Calculated properties

According to PET-OMAD, quasi-harmonic to first order, on a structure that the potential relaxed and DFT didn't, cubic NbRuSb (space group F$\bar{4}$3m) has a mean linear thermal expansivity at 300 K calculated with a machine-learned force field (MLFF) of 8.0 10⁻⁶/K, a mean linear thermal expansion coefficient from 300 to 1000 K predicted by a machine-learning potential of 8.4 10⁻⁶/K, a Grüneisen parameter γ at 300 K (MLIP) of 1.96, a thermal pressure coefficient αK_T at 300 K (MLIP) of 3.97 MPa/K, an a-axis CTE at 300 K (MLIP) of 8.0 10⁻⁶/K and a b-axis CTE at 300 K (ML potential) of 8.0 10⁻⁶/K.